Calculated properties

[optB88-vdW//rev-vdW-DF2] the reaction Rh(CH2CHCH2)(CO)2* → Rh(CH2CHCH)(CO)2* + H* on Rh(211) precovered with 1.9 CH2CHCH2 per nm², 1.07 nm² cell (remark: the same calculation in rev-vdW-DF2 missed its lab check on clean surfaces' barriers; the layer rearranges into a higher form than its reference, and a lower one may exist): intrinsic activation energy of the surface step, from the adsorbed reactant = 0.39 eV